PBE0 predicts that a neutral O monovacancy (3-fold site) in monoclinic HfO2 in No. 14 (24-atom supercell) has a calculated largest spacing between adjacent energy levels near the Fermi level of 3.471 eV and a calculated energy separation between the highest filled and lowest empty states of 2.651 eV. Experimentally, undoped HfO2 (monoclinic, P21/c) has a band gap of 5.7 eV.